Computed values

Crystal	System	Functional	Remark	Result
outward H diffusion at the Si/Ti-terminated (131) facet of C54-TiSi$_2$	axes a < b < c, 1.4 H atoms/nm², from its most stable site 2.15 to 4.3 Å deep to that up to 2.15 Å deep, no tunneling	rev-vdW-DF2 + harmonic transition-state theory	not checked against measurements	log₁₀ rate constant (s⁻¹) at 200 °C 10.2; log₁₀ rate constant (s⁻¹) at 300 °C 10.8; log₁₀ rate constant (s⁻¹) at 400 °C 11.2
GeSe$_2$ (amorphous)	reaction Ge-Se + HF → Ge-F + H-Se of one molecule with one Ge-Se bond, single 2.56 Å bond picked for low TS energy, attacked Ge 2-fold coordinated by Se, leaving Se 2-fold coordinated by Ge, bond angle at that Se 111°	transition-state theory on r2SCAN+rVV10	not checked against measurements; a learned potential made the glass; other bonds change too; may be several orders of magnitude too high; no tunnelling or back reaction	log10 of the rate constant in s⁻¹ from the pre-reaction complex at 25 °C 4.2; base-10 logarithm of the per-bond reaction rate in s⁻¹ under equilibrium with the gas phase (p = 1 bar, T = 25 °C) -0.7
InGaZnO$_4$ (amorphous)	reaction Ga-O + CH3OH → Ga-OCH3 + H-O of one molecule with one Ga-O bond, one bond chosen for a low-lying TS, d(Ga–O) = 1.84 Å, ∠Ga–O–Ga = 114° and 152° from this bond, 4 O on the attacked Ga, 3 Ga on the leaving O	transition-state theory on r2SCAN+rVV10	not checked against measurements; a learned potential made the glass; other bonds change too; the search is unsure in glasses with a metal; includes the molecule's move from another atom, where it may react more easily; the attacked bond doesn't fully break; a higher saddle may lie on the way; no tunnelling or back reaction	log10 of the rate constant in s⁻¹ from the pre-reaction complex at 400 °C 9.6; log10 of the rate constant in s⁻¹ from the pre-reaction complex at 900 °C 10.8
oxygen diffusion toward the stepped Ir(211) surface from below	4 O adatoms per cell (5.5 nm⁻²), the most weakly bound one resurfacing from its preferred site at most 2.15 Å deep to its preferred surface site while the rest remain adsorbed	RPBE + harmonic transition-state theory on rescaled rev-vdW-DF2 geometries and vibrations	not checked against measurements; the highest saddle may be that of a move along the surface; rough, as the saddle is mainly a motion of other atoms; the saddle leads to a state with a displaced host atom	log₁₀ rate constant (s⁻¹) at 200 °C 13.0; log₁₀ rate constant (s⁻¹) at 300 °C 13.1; log₁₀ rate constant (s⁻¹) at 400 °C 13.1
densified vitreous SiO$_2$	reaction Si-O + HCl → Si-Cl + H-O of one molecule with one Si-O bond, single 1.65 Å bond picked for low TS energy, attacked Si 4-fold coordinated by O, leaving O 2-fold coordinated by Si, bond angle at that O 116°	transition-state theory on r2SCAN+rVV10	not checked against measurements; the glass is a bond-switching model; may be several orders of magnitude too high; rough, as the saddle's unstable mode wasn't resolved; no tunnelling or back reaction	log10 of the rate constant in s⁻¹ from the pre-reaction complex at 25 °C -9.0; base-10 logarithm of the per-bond reaction rate in s⁻¹ under equilibrium with the gas phase (p = 1 bar, T = 25 °C) -9.4
hydrogen in-diffusion at Ru(10$\bar{1}$1)	1.5 H atoms per nm², from the lowest-energy site up to 2.15 Å below the surface to the lowest-energy site 2.15–4.3 Å below it, without tunneling	BEEF-vdW + harmonic transition-state theory on rescaled rev-vdW-DF2 geometries and vibrations	the same calculation in rev-vdW-DF2 missed its lab check	log₁₀ rate constant (s⁻¹) at 200 °C 8.4; log₁₀ rate constant (s⁻¹) at 300 °C 9.2; log₁₀ rate constant (s⁻¹) at 400 °C 9.8
B out-diffusion at the Si/Ti-terminated Ti$_5$Si$_3$(0001) surface	B coverage 2.1 nm⁻², lowest-energy subsurface site (depth ≤ 2.15 Å) → lowest-energy adsorption site	r2SCAN+rVV10 + harmonic transition-state theory on rescaled rev-vdW-DF2 geometries and vibrations	not checked against measurements; the slab may have a lower magnetic state	log₁₀ rate constant (s⁻¹) at 200 °C -13.6; log₁₀ rate constant (s⁻¹) at 300 °C -9.0; log₁₀ rate constant (s⁻¹) at 400 °C -5.7
inward diffusion of N at the stepped Mo(321) surface	the most weakly bound atom of an adsorbed layer of 10.8 N atoms/nm² (6 per cell), with the others left on the surface, from its most stable site on the surface to that up to 2.15 Å deep	BEEF-vdW + harmonic transition-state theory on rescaled rev-vdW-DF2 geometries and vibrations	not checked against measurements; a whole plane shifted sideways, so it may depend on the slab's size	log₁₀ rate constant (s⁻¹) at 200 °C -8.0; log₁₀ rate constant (s⁻¹) at 300 °C -4.3; log₁₀ rate constant (s⁻¹) at 400 °C -1.7
the gas-phase reaction Zn(C2H5)2 → ZnH(C2H5) + C2H4	-	transition-state theory on PBE0-D3(BJ) with Lindemann falloff	the same calculation in ωB97M-V missed its lab check on main-group rates	log10 k(T, p) in s⁻¹ for T = 300 °C, p = 100 Pa, bath gas N$_2$ -4.4
outward diffusion of hydrogen at the Al-terminated γ-TiAl(110) surface	indices of the four-atom cell, the most weakly bound atom of an adsorbed layer of 10.2 H atoms/nm² (7 per cell), with the others left on the surface, from its most stable site 2.15 to 5 Å deep to that up to 2.15 Å deep, no tunneling	BEEF-vdW + harmonic transition-state theory on rescaled rev-vdW-DF2 geometries and vibrations	not checked against measurements	log₁₀ rate constant (s⁻¹) at 200 °C 6.6; log₁₀ rate constant (s⁻¹) at 300 °C 7.7; log₁₀ rate constant (s⁻¹) at 400 °C 8.4
inward diffusion of O at the Mo/Si-terminated tetragonal MoSi2(110) surface	1.9 O atoms/nm², from its most stable site up to 2.15 Å deep to that 2.15 to 4.3 Å deep	r2SCAN+rVV10 + harmonic transition-state theory on rescaled rev-vdW-DF2 geometries and vibrations	not checked against measurements; a host atom moved far off its site	log₁₀ rate constant (s⁻¹) at 200 °C -14.7; log₁₀ rate constant (s⁻¹) at 300 °C -9.9; log₁₀ rate constant (s⁻¹) at 400 °C -6.6
near-surface O out-diffusion in Pd(111)	3 O adatoms per cell (5.0 nm⁻²), the most weakly bound one resurfacing from its preferred site at most 2.15 Å deep to its preferred surface site while the rest remain adsorbed	rev-vdW-DF2 + harmonic transition-state theory	not checked against measurements	log₁₀ rate constant (s⁻¹) at 200 °C 11.5; log₁₀ rate constant (s⁻¹) at 300 °C 11.7; log₁₀ rate constant (s⁻¹) at 400 °C 11.9